Computed values

At the GGA-PBEsol level, orthorhombic Rb₂Mg₂BiAs (Imma, no. 74) shows a directionally averaged hole effective mass (harmonic mean) of 0.533 m₀ and a mixing energy relative to RbMgAs and RbMgBi in the P4/nmm structure of 16.28 meV atom⁻¹.
At the r2SCAN+D3(BJ) level, a 2D sheet of monoclinic Sb₂S₃ (P2₁/m, no. 11) (thickness of 3 layers) shows a directionally averaged hole effective mass (harmonic mean) of 0.205 m₀.